Relaxed structures from a DFT study of Ge on Si's site at the C core of the Lomer edge dislocation in SiC (F-43m)

They can include metastable forms and reference structures, such as a clean host or a free molecule. Learned potentials proposed many of the starting structures, and made any amorphous part.

The defect in the dipole's cell (C280GeSi279, charge +2), relaxed in r2SCAN:
560
Lattice="15.3561 -15.482 -1.5404 15.3562 15.482 1.5401 0 0 12.3218" pbc="T T T"
Si 15.317 -13.82 0.002
C 13.915 -12.653 0.001
C 16.969 -12.726 0.001
Si 15.752 -9.397 0.001
Si 18.83 -9.443 0
Si 12.741 -9.321 0.001
Si 9.73 -9.207 0.001
C 20.432 -8.354 0
C 14.278 -8.266 -0.001
C 17.315 -8.304 0
C 8.187 -8.194 0
C 11.272 -8.207 0
Si 6.647 -5.161 0
Si 9.726 -5.161 0
Si 12.736 -5.073 -0.001
Si 15.733 -4.99 -0.001
Si 18.822 -4.949 -0.001
Si 21.965 -4.886 0.002
Si 25.121 -4.887 0.003
C 8.187 -4.177 0
C 5.175 -4.059 0.001
C 11.199 -4.058 -0.001
C 14.165 -3.904 -0.001
C 17.215 -3.858 -0.001
C 20.339 -3.79 -0.001
C 26.752 -3.801 0.008
C 23.54 -3.702 0.006
Si 7.035 -1.042 0
Si 9.338 -1.041 0
Si 4.181 -0.676 0.001
Si 12.191 -0.674 -0.001
Si 1.129 -0.582 0.002
Si 15.243 -0.581 -0.001
Si 18.352 -0.517 -0.001
Si 28.735 -0.517 0.002
Si 21.549 -0.368 -0.001
Si 25.536 -0.373 0.016
C 15.068 -14.905 1.542
Si 14.077 -11.566 1.541
Si 17.127 -11.632 1.541
C 18.761 -10.562 1.54
C 15.665 -10.491 1.54
C 12.677 -10.376 1.54
Si 8.186 -7.181 1.54
Si 11.275 -7.187 1.54
Si 14.29 -7.197 1.54
Si 17.328 -7.193 1.54
Si 20.436 -7.206 1.54
Si 23.543 -7.211 1.541
C 6.639 -6.175 1.54
C 9.736 -6.175 1.54
C 12.78 -6.118 1.539
C 15.788 -6.081 1.539
C 18.868 -6.074 1.54
C 21.987 -6.039 1.541
Si 8.186 -3.175 1.54
Si 5.248 -3.018 1.541
Si 11.124 -3.018 1.54
Si 14.038 -2.821 1.539
Si 17.095 -2.759 1.539
Si 20.256 -2.669 1.539
Si 26.833 -2.672 1.544
Si 23.543 -2.544 1.543
C 6.769 -2.049 1.54
C 9.604 -2.048 1.54
C 3.929 -1.756 1.541
C 12.444 -1.754 1.539
C 15.463 -1.667 1.539
C 18.558 -1.61 1.539
C 28.528 -1.612 1.542
C 21.771 -1.48 1.54
C 25.316 -1.483 1.549
Si 6.24 1.438 1.541
Si 10.132 1.439 1.54
Si 3.053 1.6 1.541
Si 13.32 1.6 1.54
Si 16.412 1.661 1.539
Si 19.437 1.755 1.539
Si 27.651 1.756 1.542
Si 22.255 2.08 1.539
Si 24.833 2.081 1.542
C 8.188 2.409 1.54
C 4.781 2.654 1.541
C 11.593 2.653 1.54
C 14.762 2.754 1.54
C 17.817 2.827 1.54
C 20.704 3.045 1.54
C 26.384 3.046 1.541
C 23.544 3.321 1.54
Si 6.623 5.945 1.54
Si 9.752 5.945 1.54
Si 12.901 6.038 1.541
Si 15.98 6.083 1.54
Si 18.99 6.161 1.54
Si 22 6.276 1.541
C 8.187 7.109 1.541
C 11.299 7.126 1.541
C 14.417 7.174 1.541
C 17.453 7.215 1.541
C 20.458 7.275 1.541
Si 18.993 10.409 1.541
Si 12.912 10.526 1.544
Si 15.998 10.491 1.542
C 14.516 11.621 1.542
C 17.565 11.577 1.542
Si 15.317 -13.82 3.082
C 13.915 -12.653 3.081
C 16.969 -12.726 3.081
Si 15.752 -9.397 3.08
Si 18.83 -9.443 3.08
Si 12.741 -9.321 3.081
Si 9.73 -9.207 3.08
C 20.432 -8.355 3.08
C 14.278 -8.266 3.079
C 17.315 -8.305 3.08
C 8.187 -8.194 3.08
C 11.272 -8.207 3.08
Si 6.647 -5.161 3.081
Si 9.726 -5.161 3.08
Si 12.736 -5.073 3.08
Si 15.733 -4.99 3.079
Si 18.822 -4.95 3.08
Si 21.966 -4.884 3.08
Si 25.121 -4.885 3.081
C 8.187 -4.177 3.08
C 5.175 -4.058 3.082
C 11.199 -4.058 3.08
C 14.165 -3.904 3.079
C 17.215 -3.858 3.079
C 20.339 -3.79 3.08
C 26.749 -3.795 3.082
C 23.543 -3.697 3.081
Si 7.035 -1.042 3.081
Si 9.338 -1.041 3.08
Si 4.181 -0.676 3.082
Si 12.191 -0.674 3.08
Si 1.129 -0.582 3.082
Si 15.243 -0.581 3.079
Si 18.352 -0.517 3.079
Si 28.735 -0.517 3.082
Si 21.549 -0.368 3.08
Si 25.539 -0.369 3.082
C 5.901 0.379 3.081
C 10.472 0.379 3.08
C 2.8 0.517 3.082
C 13.573 0.517 3.08
C 16.663 0.577 3.079
C 19.76 0.673 3.08
C 27.327 0.672 3.082
C 22.728 1.067 3.079
C 24.361 1.067 3.081
Si 8.187 3.579 3.081
Si 4.91 3.762 3.081
Si 11.464 3.761 3.08
Si 14.604 3.849 3.08
Si 17.654 3.915 3.079
Si 20.608 4.096 3.079
Si 26.48 4.097 3.081
Si 23.544 4.285 3.08
C 6.597 4.782 3.081
C 9.778 4.781 3.08
C 12.97 4.918 3.08
C 16.067 4.989 3.081
C 19.055 5.105 3.08
C 22.013 5.269 3.08
C 25.075 5.269 3.08
Si 11.296 8.274 3.082
Si 14.405 8.286 3.082
Si 17.44 8.284 3.081
Si 20.454 8.297 3.08
C 9.743 9.442 3.082
C 12.865 9.402 3.083
C 15.942 9.398 3.082
C 18.95 9.364 3.082
Si 14.635 12.722 3.082
Si 17.69 12.66 3.082
C 16.267 13.814 3.082
C 15.068 -14.905 4.622
Si 14.08 -11.562 4.62
Si 17.128 -11.632 4.621
C 18.761 -10.562 4.621
C 15.667 -10.489 4.619
C 12.678 -10.376 4.62
Si 8.186 -7.182 4.62
Si 11.274 -7.187 4.621
Si 14.29 -7.198 4.62
Si 17.327 -7.193 4.62
Si 20.436 -7.206 4.62
Si 23.543 -7.211 4.62
C 6.639 -6.176 4.621
C 9.735 -6.176 4.62
C 12.78 -6.118 4.62
C 15.788 -6.082 4.62
C 18.867 -6.075 4.62
C 21.987 -6.039 4.619
Si 8.186 -3.175 4.621
Si 5.248 -3.018 4.622
Si 11.124 -3.018 4.62
Si 14.038 -2.821 4.62
Si 17.095 -2.759 4.619
Si 20.256 -2.669 4.62
Si 26.833 -2.672 4.62
Si 23.543 -2.544 4.619
C 6.769 -2.049 4.621
C 9.604 -2.048 4.62
C 3.929 -1.756 4.622
C 12.444 -1.754 4.62
C 15.463 -1.667 4.619
C 18.558 -1.61 4.619
C 28.528 -1.612 4.622
C 21.771 -1.48 4.62
C 25.316 -1.483 4.614
Si 6.24 1.438 4.621
Si 10.132 1.439 4.62
Si 3.053 1.6 4.622
Si 13.32 1.6 4.62
Si 16.412 1.661 4.619
Si 19.437 1.755 4.619
Si 27.651 1.756 4.622
Si 22.256 2.08 4.619
Si 24.834 2.081 4.621
C 8.188 2.409 4.621
C 4.781 2.654 4.621
C 11.593 2.653 4.62
C 14.762 2.754 4.62
C 17.817 2.827 4.62
C 20.704 3.045 4.62
C 26.385 3.046 4.621
C 23.544 3.321 4.62
Si 6.623 5.944 4.621
Si 9.752 5.944 4.621
Si 12.901 6.037 4.621
Si 15.981 6.082 4.621
Si 18.99 6.161 4.619
Si 22 6.276 4.619
C 8.187 7.108 4.621
C 11.299 7.125 4.621
C 14.418 7.173 4.622
C 17.453 7.215 4.621
C 20.458 7.276 4.62
Si 18.993 10.409 4.622
Si 12.911 10.529 4.622
Si 15.998 10.491 4.622
C 14.516 11.622 4.622
C 17.565 11.577 4.622
Si 25.536 -0.373 6.148
Si 15.322 -13.818 6.162
C 16.971 -12.725 6.161
C 13.923 -12.647 6.158
Si 15.752 -9.397 6.161
Si 18.83 -9.443 6.161
Si 12.741 -9.321 6.161
Si 9.729 -9.208 6.161
C 20.432 -8.354 6.161
C 14.278 -8.266 6.16
C 17.315 -8.305 6.16
C 8.187 -8.195 6.161
C 11.272 -8.208 6.161
Si 6.647 -5.161 6.161
Si 9.726 -5.162 6.161
Si 12.736 -5.074 6.16
Si 15.733 -4.99 6.16
Si 18.822 -4.95 6.16
Si 21.965 -4.886 6.158
Si 25.121 -4.887 6.159
C 8.187 -4.177 6.161
C 5.175 -4.059 6.162
C 11.199 -4.058 6.16
C 14.165 -3.904 6.16
C 17.214 -3.858 6.16
C 20.339 -3.791 6.16
C 26.752 -3.801 6.155
C 23.54 -3.702 6.156
Si 7.035 -1.042 6.161
Si 9.338 -1.041 6.161
Si 4.181 -0.676 6.162
Si 12.191 -0.674 6.16
Si 1.129 -0.582 6.163
Si 15.243 -0.581 6.159
Si 18.352 -0.517 6.159
Si 28.735 -0.517 6.163
Si 21.549 -0.368 6.16
C 5.902 0.379 6.161
C 10.472 0.379 6.161
C 2.801 0.517 6.162
C 13.573 0.517 6.16
C 16.663 0.577 6.16
C 19.76 0.673 6.16
C 27.327 0.673 6.163
C 22.727 1.068 6.16
C 24.36 1.067 6.163
Si 8.187 3.579 6.161
Si 4.91 3.762 6.161
Si 11.464 3.761 6.161
Si 14.604 3.849 6.16
Si 17.654 3.916 6.16
Si 20.606 4.098 6.158
Si 26.48 4.098 6.16
Si 23.541 4.29 6.157
C 6.597 4.782 6.161
C 9.778 4.781 6.161
C 12.97 4.918 6.161
C 16.066 4.989 6.161
C 19.054 5.106 6.16
C 22.011 5.272 6.158
C 25.074 5.27 6.16
Si 11.296 8.274 6.161
Si 14.405 8.285 6.161
Si 17.441 8.284 6.161
Si 20.455 8.296 6.16
C 9.743 9.442 6.16
C 12.865 9.402 6.16
C 15.942 9.398 6.162
C 18.95 9.363 6.162
Si 14.635 12.722 6.162
Si 17.69 12.66 6.162
C 16.267 13.814 6.162
C 25.304 -1.527 7.644
C 15.08 -14.903 7.702
Si 14.08 -11.563 7.702
Si 17.128 -11.631 7.702
C 18.762 -10.562 7.701
C 15.667 -10.489 7.701
C 12.678 -10.376 7.701
Si 8.186 -7.183 7.701
Si 11.274 -7.188 7.701
Si 14.29 -7.198 7.701
Si 17.328 -7.193 7.701
Si 20.436 -7.205 7.701
Si 23.543 -7.21 7.701
C 6.639 -6.176 7.702
C 9.735 -6.176 7.701
C 12.78 -6.119 7.7
C 15.788 -6.082 7.7
C 18.867 -6.075 7.7
C 21.988 -6.037 7.701
Si 8.187 -3.175 7.701
Si 5.248 -3.018 7.702
Si 11.125 -3.018 7.7
Si 14.038 -2.821 7.7
Si 17.095 -2.759 7.7
Si 20.256 -2.668 7.7
Si 26.834 -2.683 7.692
Si 23.541 -2.552 7.692
C 6.769 -2.049 7.701
C 9.605 -2.049 7.701
C 3.93 -1.756 7.702
C 12.444 -1.754 7.7
C 15.463 -1.667 7.7
C 18.558 -1.61 7.7
C 28.527 -1.611 7.703
C 21.772 -1.479 7.7
Si 6.241 1.439 7.701
Si 10.132 1.439 7.701
Si 3.056 1.6 7.702
Si 13.319 1.6 7.7
Si 16.412 1.662 7.7
Si 19.435 1.756 7.699
Si 27.663 1.768 7.696
Si 22.251 2.086 7.696
Si 24.828 2.092 7.696
C 8.188 2.409 7.701
C 4.782 2.654 7.702
C 11.593 2.653 7.701
C 14.762 2.754 7.701
C 17.816 2.827 7.701
C 20.7 3.048 7.699
C 26.385 3.047 7.7
C 23.538 3.329 7.696
Si 6.623 5.945 7.701
Si 9.752 5.945 7.701
Si 12.901 6.038 7.702
Si 15.98 6.083 7.701
Si 18.99 6.161 7.7
Si 22 6.275 7.7
C 8.187 7.109 7.701
C 11.299 7.126 7.702
C 14.417 7.174 7.702
C 17.453 7.215 7.702
C 20.459 7.275 7.701
Si 18.993 10.409 7.702
Si 12.912 10.526 7.699
Si 15.998 10.491 7.702
C 14.516 11.621 7.702
C 17.565 11.577 7.702
Si 15.322 -13.818 9.244
C 16.972 -12.725 9.242
C 13.922 -12.647 9.246
Si 15.752 -9.397 9.242
Si 18.831 -9.443 9.241
Si 12.741 -9.321 9.242
Si 9.729 -9.208 9.242
C 20.432 -8.354 9.241
C 14.278 -8.266 9.241
C 17.315 -8.305 9.241
C 8.187 -8.195 9.242
C 11.272 -8.208 9.241
Si 6.647 -5.161 9.241
Si 9.726 -5.162 9.241
Si 12.736 -5.074 9.24
Si 15.733 -4.99 9.24
Si 18.822 -4.95 9.241
Si 21.966 -4.883 9.241
Si 25.12 -4.884 9.242
C 8.187 -4.177 9.241
C 5.175 -4.059 9.242
C 11.199 -4.058 9.24
C 14.165 -3.904 9.24
C 17.215 -3.858 9.24
C 20.339 -3.79 9.241
C 26.747 -3.792 9.243
C 23.543 -3.695 9.242
Si 7.035 -1.042 9.241
Si 9.338 -1.042 9.241
Si 4.184 -0.676 9.242
Si 12.191 -0.675 9.24
Si 1.137 -0.582 9.243
Si 15.243 -0.581 9.24
Si 18.351 -0.516 9.24
Si 28.755 -0.516 9.243
Si 21.549 -0.366 9.24
Ge 25.554 -0.377 9.243
C 5.903 0.379 9.242
C 10.472 0.38 9.241
C 2.805 0.518 9.242
C 13.573 0.517 9.241
C 16.662 0.577 9.24
C 19.76 0.674 9.24
C 27.391 0.709 9.243
C 22.717 1.081 9.24
C 24.333 1.118 9.242
Si 8.188 3.58 9.242
Si 4.911 3.762 9.242
Si 11.464 3.761 9.241
Si 14.603 3.849 9.241
Si 17.653 3.916 9.241
Si 20.606 4.098 9.24
Si 26.48 4.098 9.242
Si 23.542 4.287 9.241
C 6.597 4.782 9.242
C 9.778 4.782 9.242
C 12.97 4.918 9.242
C 16.066 4.989 9.242
C 19.053 5.106 9.242
C 22.011 5.271 9.241
C 25.074 5.269 9.241
Si 11.295 8.276 9.242
Si 14.404 8.287 9.242
Si 17.44 8.284 9.242
Si 20.455 8.295 9.241
C 9.743 9.444 9.242
C 12.864 9.405 9.242
C 15.942 9.399 9.243
C 18.95 9.363 9.242
Si 14.635 12.722 9.243
Si 17.691 12.66 9.242
C 16.268 13.814 9.243
C 15.068 -14.905 10.782
Si 14.08 -11.562 10.785
Si 17.128 -11.631 10.783
C 18.761 -10.562 10.782
C 15.667 -10.489 10.783
C 12.677 -10.376 10.782
Si 8.187 -7.182 10.782
Si 11.274 -7.187 10.782
Si 14.29 -7.198 10.781
Si 17.328 -7.193 10.781
Si 20.436 -7.205 10.781
Si 23.543 -7.21 10.782
C 6.639 -6.176 10.782
C 9.735 -6.176 10.781
C 12.78 -6.118 10.781
C 15.788 -6.082 10.781
C 18.867 -6.074 10.781
C 21.988 -6.037 10.782
Si 8.187 -3.175 10.782
Si 5.248 -3.018 10.782
Si 11.125 -3.018 10.781
Si 14.038 -2.821 10.78
Si 17.095 -2.759 10.78
Si 20.256 -2.668 10.781
Si 26.834 -2.683 10.794
Si 23.541 -2.552 10.791
C 6.769 -2.049 10.782
C 9.605 -2.049 10.781
C 3.93 -1.756 10.783
C 12.444 -1.754 10.781
C 15.463 -1.666 10.78
C 18.558 -1.61 10.78
C 28.527 -1.611 10.783
C 21.772 -1.479 10.781
C 25.304 -1.527 10.84
Si 6.241 1.439 10.782
Si 10.132 1.439 10.782
Si 3.055 1.6 10.783
Si 13.319 1.6 10.781
Si 16.412 1.662 10.78
Si 19.435 1.756 10.781
Si 27.663 1.768 10.79
Si 22.25 2.086 10.784
Si 24.828 2.092 10.789
C 8.188 2.409 10.782
C 4.783 2.654 10.782
C 11.593 2.653 10.781
C 14.762 2.754 10.781
C 17.816 2.828 10.781
C 20.7 3.048 10.783
C 26.385 3.047 10.783
C 23.538 3.329 10.786
Si 6.623 5.945 10.782
Si 9.752 5.945 10.782
Si 12.901 6.038 10.782
Si 15.98 6.083 10.782
Si 18.99 6.161 10.781
Si 22 6.275 10.782
C 8.187 7.109 10.782
C 11.299 7.127 10.782
C 14.417 7.175 10.782
C 17.453 7.215 10.783
C 20.459 7.275 10.782
Si 18.993 10.409 10.782
Si 12.91 10.531 10.783
Si 15.998 10.491 10.783
C 14.516 11.622 10.783
C 17.565 11.577 10.783
C 5.902 0.379 12.322
C 10.472 0.379 12.322
C 2.801 0.517 12.323
C 13.573 0.517 12.321
C 16.663 0.577 12.321
C 19.76 0.673 12.321
C 27.327 0.673 12.322
C 22.727 1.068 12.321
C 24.36 1.067 12.322
Si 8.188 3.58 12.322
Si 4.91 3.762 12.322
Si 11.464 3.761 12.322
Si 14.603 3.849 12.321
Si 17.654 3.916 12.321
Si 20.606 4.098 12.322
Si 26.48 4.098 12.324
Si 23.541 4.29 12.325
C 6.597 4.782 12.322
C 9.778 4.782 12.322
C 12.97 4.918 12.322
C 16.066 4.989 12.322
C 19.053 5.106 12.323
C 22.011 5.272 12.324
C 25.074 5.27 12.323
Si 11.295 8.276 12.323
Si 14.404 8.287 12.323
Si 17.44 8.284 12.323
Si 20.455 8.296 12.322
C 9.743 9.443 12.323
C 12.864 9.405 12.323
C 15.942 9.399 12.323
C 18.95 9.363 12.323
Si 14.635 12.722 12.324
Si 17.691 12.66 12.323
C 16.268 13.814 12.323
